Calculated properties

Cs2Rb2AuBr3 (Cmmm) was studied in BEEF-vdW, where its energy of mixing from Cs4AuBr3 and Rb4AuBr3 in the Cmmm structure equals 9.662 meV/atom.